TlAsSe2 [No. 166] was studied in r2SCAN+rVV10, where its magnetization M equals 0.00 μB per atom.